Calculated properties

1. Fe2P-type Pt2Ge (P-62m): HSE06 incompressibility 210 GPa
2. K2NaGeOF5 (I4mm): r2SCAN computed minimum direct energy gap 4.179 eV
3. Ba2Cu2BiSbF2 (P4mm): PBEsol+U electronic density of states near the Fermi level (within about 0.2 eV) 0.365 states/eV per atom
4. Nb8Mo6FeNi (Fmmm), at 3 GPa: PET-MAD-S 1.6 (machine-learned potential) volume 16 A^3/atom
5. Ti2TaSn (P42/mmc), +2% biaxial strain in the (001) plane: r²SCAN+SOC volume 19 A^3/atom
6. Pb3SSe2 (C2/c): HSE06 a-axis length 7.470 Å, cell parameter along the b axis 12.96 Å, unit-cell parameter c 7.474 Å, theoretical density 7.904 g cm⁻³, nearest-neighbor distance averaged over all atoms 3.013 Å, ∠(a, c) of the conventional cell 109.5 deg
7. Be4CdSe2Te3 (R3m): r2SCAN formation enthalpy -0.6 eV per atom
8. Sc3GaO (C2/c): MACE-MPA-0 (machine-learned potential) formation enthalpy -1.5 eV per atom